DFT results

[TASK] interstitial O near the interfaces of the HfO2/SiO2/Si(001) structure, 0.6 Å into the Si from interface 1, the upper (001) face of Si against SiO2, bonded to 2 Si at charge 0 (remark: one site in one model; shallow levels aren't counted; the defect moves or rebonds away from this site): stable charge state throughout the Si band gap = 0.00 e
[HISS] interstitial Si near the interface of SiO2 on Si(001) (model 3), 2.3 Å deep in a-SiO2 from interface 1, 2 O + 2 Si bonded in charge state +2, 3 Si bonded in charge state -2 (remark: one site in one model; shallow levels aren't counted; includes a wider rearrangement of the stack; the defect moves or rebonds away from this site): stable charge state throughout the Si band gap = 0.00 e
[HSE06] Si monovacancy near the interface between Si4O5N2 and Si(001), Δz = 5.1 Å into Si from interface 1, site with coordination 4 (all Si) (remark: one site in one model; shallow levels aren't counted; a nearby site is lower; a lower state of another sort isn't counted): stable charge state throughout the Si band gap = 0.00 e
[TASK] interstitial O near the interfaces of the Hf0.5Zr0.5O2/SiO2/Si(001) structure, 0.2 Å into the amorphous SiO2 from interface 3, the second interface of SiO2 with Hf0.5Zr0.5O2, bonded to 1 Hf + 2 Si at charge -2 (remark: one site in one model; shallow levels aren't counted): stable charge state throughout the Si band gap = -2 e
[HISS] Si on Hf's site near the interface of HfO2 on Si(001), interface 1: HfO2/top Si(001) face, depth into amorphous HfO2: 3.1 Å, site coordination: 6 O (remark: one site in one model; shallow levels aren't counted): stable charge state throughout the Si band gap = 0.00 e
[HISS] an N dangling bond (backed by two Si) with added F near the interface of Si3N4 on Si(001), 1.4 Å into the amorphous Si3N4 from interface 2 (remark: one site in one model; shallow levels aren't counted; a lower structure may be missing): stable charge state throughout the Si band gap = 0.00 e
[HISS] Si dangling bond back-bonded to three Si atoms, plus added NH2, near the Al2O3/Si(001) interface, depth 0.9 Å in the Si, upper (001) face against Al2O3, interface 1 (remark: one site in one model; shallow levels aren't counted; a lower structure may be missing; the passivant also bonds to other atoms; its depth differs with its charge): stable charge state throughout the Si band gap = 0.00 e
[HISS] H-treated OSi2≡Si dangling bond near the interface of the Al2O3/SiO2 bilayer on Si(001), depth 0.6 Å in the Si, upper (001) face against SiO2, interface 1 (remark: one site in one model; shallow levels aren't counted; a lower structure may be missing): stable charge state throughout the Si band gap = 0.00 e